Computed values

## SnGeO2 (P4/nmm), neutral O vacancy (next to 4 Ge), 32-atom cell, from the pure elements
rVV10 results
formation energy E_f: 4.10 eV